CaAuZn11 (C2/m) by r2SCAN meta-GGA → resistivity–mean free path product along the worst axis 13.6 ×10⁻¹⁶ Ω m²